r2SCAN with HSE06 band edges predicts that C on O's site in HfZrO4 [Cmmm] (on the 4g site with 1 Hf + 2 Zr neighbours at a mean 2.10 Å, in the growth that favours it most, with chemical potentials relative to the elements of 0 eV for C and -4.62 eV for O) (remark: the host itself is unstable; the chemical potentials are unsure; not checked against measurements) has a formation energy with Fermi level at valence band top (charge +4) of -6.34 eV, a formation energy with Fermi level at valence band top (charge +3) of -3.73 eV, a formation energy with Fermi level at valence band top (charge +2) of -0.80 eV, a formation energy with Fermi level at valence band top (charge +1) of 2.07 eV, a formation energy with Fermi level at valence band top (charge 0) of 4.53 eV and a formation energy with Fermi level at valence band top (charge -1) of 7.15 eV.
r2SCAN with HSE06 band edges predicts that arsenic in an interstitial position in boron carbide [Cm] (under the most favourable growth conditions for the dopant, Δμ_As = -0.51 eV relative to the elemental phase) (remark: a lower state may be missing; not checked against measurements) has a formation energy with Fermi level at valence band top (charge 0) of 9.07 eV, a formation energy with Fermi level at valence band top (charge -1) of 10.91 eV, a formation energy with Fermi level at valence band top (charge -2) of 14.74 eV and a formation energy with Fermi level at valence band top (charge -3) of 17.89 eV.
r2SCAN with HSE06 band edges predicts that B on Ge's site in GeSi3 [P-4m2] (an ordered alloy, in the growth that favours it most, with chemical potentials relative to the elements of -0.06 eV for B and 0 eV for Ge) (remark: not checked against measurements) has a formation energy with Fermi level at valence band top (charge -1) of 1.14 eV and a formation energy with Fermi level in mid gap of 0.68 eV.
r2SCAN with HSE06 band edges + a hydrogenic model with r2SCAN's band mass predicts that a magnesium-on-indium substitution in wurtzite indium nitride [P63mc] (μ_Mg − μ_Mg(elemental) = -1.4 eV, μ_In − μ_In(elemental) = 0 eV) (remark: an unsure finite-size correction; not checked against measurements) has a formation energy with Fermi level at valence band top (charge 0) of 1.90 eV.
r2SCAN with HSE06 band edges predicts that carbon in an interstitial position in rutile (titanium dioxide) (under the most favourable growth conditions for the dopant, Δμ_C = 0 eV relative to the elemental phase) (remark: a lower state may be missing; not checked against measurements) has a formation energy with Fermi level at valence band top (charge +4) of -7.69 eV and a formation energy with Fermi level in mid gap of -0.93 eV.
r2SCAN with HSE06 band edges predicts that a carbon-on-zirconium substitution in monoclinic zirconia (best-case growth conditions for incorporation, μ_C = -1.89 eV and μ_Zr = -9.04 eV with the elemental standard states as zero) (remark: not checked against measurements) has a formation energy with Fermi level at valence band top (charge 0) of 1.94 eV, a formation energy with Fermi level at valence band top (charge -1) of 6.36 eV, a formation energy with Fermi level at valence band top (charge -2) of 10.87 eV and a formation energy with Fermi level in mid gap of 1.94 eV.
r2SCAN with HSE06 band edges predicts that Pd on Al's site in alpha-Al2O3 [R-3c] (in the growth that favours it most, with chemical potentials relative to the elements of -0.09 eV for Pd and -6.62 eV for Al) (remark: an unsure finite-size correction; not checked against measurements) has a formation energy with Fermi level at valence band top (charge -3) of 18.68 eV.
r2SCAN with HSE06 band edges predicts that titanium in an interstitial position in α-silicon nitride [P31c] (under the most favourable growth conditions for the dopant, Δμ_Ti = -1.67 eV relative to the elemental phase) (remark: a lower state may be missing; an unsure finite-size correction; not checked against measurements) has a formation energy with Fermi level at valence band top (charge +3) of -3.02 eV and a formation energy with Fermi level at valence band top (charge -4) of 28.19 eV.
r2SCAN with HSE06 band edges + a polaron self-interaction correction gives Zn on Ti's site in cubic SrTiO3 [Pm-3m] (in the growth that favours it most, with chemical potentials relative to the elements of -2.18 eV for Zn and -8.87 eV for Ti) (remark: not checked against measurements) a formation energy with Fermi level at valence band top (charge -1) of 3.27 eV.
r2SCAN with HSE06 band edges + a polaron self-interaction correction predicts that an antimony-on-sulfur substitution in zincblende zinc sulfide (best-case growth conditions for incorporation, μ_Sb = -0.15 eV and μ_S = -1.97 eV with the elemental standard states as zero) (remark: not checked against measurements) has a formation energy with Fermi level at valence band top (charge 0) of 1.72 eV.
r2SCAN with HSE06 band edges gives a sodium-on-silicon substitution in 3C-silicon carbide (best-case growth conditions for incorporation, μ_Na = 0 eV and μ_Si = -0.59 eV with the elemental standard states as zero) (remark: not converged with the cell's size; an unsure finite-size correction; not checked against measurements) a formation energy with Fermi level at valence band top (charge -3) of 12.99 eV.
r2SCAN with HSE06 band edges predicts that chromium in an interstitial position in quartz (silica) [P3221] (under the most favourable growth conditions for the dopant, Δμ_Cr = 0 eV relative to the elemental phase) (remark: a lower state may be missing; not checked against measurements) has a formation energy with Fermi level at valence band top (charge +1) of -1.47 eV, a formation energy with Fermi level at valence band top (charge 0) of 4.47 eV, a formation energy with Fermi level at valence band top (charge -1) of 11.71 eV, a formation energy with Fermi level at valence band top (charge -2) of 18.94 eV and a formation energy with Fermi level in mid gap of 2.42 eV.